Computed values

According to r2SCAN+SOC, NbRuCu [I4mm] has a mean density of states in a window of roughly ±0.2 eV centred on E_F of 0.621 states/eV per atom. At the hybrid DFT (HSE06) level, NaTaF6 [Fm-3m] shows a V/N of 19 A^3/atom. At the DFT-PBEsol level, Al4BiAs2 [No. 1] shows a calculated bandgap energy of 0.0 eV. At the r2SCAN+rVV10 level, Mn2MoS2Se4 [No. 156] shows a calculated bandgap energy of 0.0 eV. According to HSE03, HfMoSe3Te [No. 6] has a maximum spin magnetic moment on a single atom of 1.962 μB. According to DFT-PBEsol, Ag2ZnSc2S5 [Cm] has a calculated bandgap energy of 1.4 eV. At the DFT (LDA) level, Cu2SiSe3 [No. 36] (remark: doubtful) shows a hole conductivity effective mass (directional harmonic mean) of 0.572 m0. According to TM, Ag2MnGaSe4 [No. 5] has a net magnetization of 0.5 Bohr magnetons per atom. At the hybrid DFT (HSE06) level, Sc4PdAg3 [No. 123] shows a B_0 of 90 GPa. According to DFT-PBEsol, FePtO4 [No. 44] has a mean density of states in a window of roughly ±0.4 eV centred on E_F of 0.445 states/eV per atom and a maximum spin magnetic moment on a single atom of 1.321 μB. At the AM05 level, Ba2SnOS3 [No. 71] shows an electron effective mass m* of 0.27 m0. According to r2SCAN+rVV10, Zr4N2O5 [No. 108] ((110) in-plane biaxial strain of -2%) has a V/N of 12 A^3/atom. According to DFT (r2SCAN), beta-CuCNS [R3m] (+1.6% uniaxial strain along [11-20]) has a hole conductivity effective mass (directional harmonic mean) of 0.707 m0, a strain energy per atom of 0.420 meV per atom and a longitudinal stress in uniaxial tension (+) or compression (−) of 0.589 GPa. At the rev-vdW-DF2 level, RuO4 [No. 15] ((001) in-plane biaxial strain of -1%) (remark: doubtful) shows a hole conductivity effective mass (directional harmonic mean) of 4.411 m0. At the DFT-PBEsol level, Li2ZnSnS4 [No. 7] shows a formation energy of -0.9 eV atom⁻¹. At the DFT-PBEsol level, La2Co2Ga [No. 166] shows a lowest q = 0 optical phonon frequency ν_opt (minus sign if imaginary) of 34.01 1/cm.